Computed values

[r²SCAN+rVV10] PtTiF₇ (space group C2/c): density = 5.33 g/cm³, energy above competing phases = -3 meV/atom, cohesive energy = 4.56 eV/atom
[r2SCAN] Ti₂CuBe₃ (space group P6₃/mmc): density = 4.44 g/cm³, energy above competing phases = 0 meV/atom, cohesive energy = 4.34 eV/atom, states at Fermi level = 0.44 per eV per atom
[r²SCAN+U+rVV10] HfSnGeO₆ (space group P321), no spin: density = 7.76 g/cm³
[r2SCAN] Ca₂FeGaO₅ (space group Ima2): density = 4.30 g/cm³, energy above competing phases = 0 meV/atom, cohesive energy = 5.41 eV/atom
[PBEsol] Li₄Co₄RuSi (space group P2/m): density = 5.71 g/cm³, energy above competing phases = 328 meV/atom, states at Fermi level = 1.06 per eV per atom
[r²SCAN+rVV10] LaHfSbO5 (space group P42mc), no spin: density = 7.38 g/cm³, cohesive energy = 6.57 eV/atom
[r2SCAN] Y₂CoTi₂N₅ (space group C2/m): density = 5.93 g/cm³, cohesive energy = 6.18 eV/atom
[r²SCAN+rVV10] AlGeBi (space group P2/m): density = 6.53 g/cm³, cohesive energy = 3.40 eV/atom, states at Fermi level = 0.07 per eV per atom
[r²SCAN+rVV10] Ta₄SiBi₂ (space group I4/mcm), no spin: density = 14.25 g/cm³, cohesive energy = 6.33 eV/atom, states at Fermi level = 0.522 per eV per atom
[r²SCAN+rVV10] VMoS4F (space group P-1): density = 3.82 g/cm³, energy above competing phases = 82 meV/atom, cohesive energy = 4.73 eV/atom
[r²SCAN+U] MgNiZrO₄ (space group P4/nmm): density = 5.27 g/cm³, energy above competing phases = 172 meV/atom
[r²SCAN+U] triclinic NiV₂O₆: density = 4.36 g/cm³, energy above competing phases = 0 meV/atom
[r2SCAN] TiGeO₄ (space group Cmmm): density = 5.17 g/cm³, energy above competing phases = 15 meV/atom, cohesive energy = 5.88 eV/atom
[r2SCAN] Ba₄Mo₂ReO₁₂ (space group R-3m): density = 7.05 g/cm³, energy above competing phases = 21 meV/atom, cohesive energy = 5.88 eV/atom
[r2SCAN] Re₂TcO₇ (space group I-4m2): density = 7.63 g/cm³, energy above competing phases = 169 meV/atom, cohesive energy = 5.66 eV/atom, states at Fermi level = 0.28 per eV per atom
[r²SCAN+U] Mn₃SiO₈ (space group P2/m): density = 5.01 g/cm³, energy above competing phases = 52 meV/atom